diamond cubic silicon (space group Fd-3m, #227), substitutional Co dopant (CoSi), 1 in 32 by r2SCAN => net spin magnetization integrated over the cell 1 Bohr magnetons, maximum atom-resolved spin moment 0.942 Bohr magnetons